Simulation summary

DFT-HSE06 run on HfCrAl4 (space group Pmma), (001) surface, 6.6 Å film (remark: doubtful) finished: degree of spin polarisation around EF = -10.57 %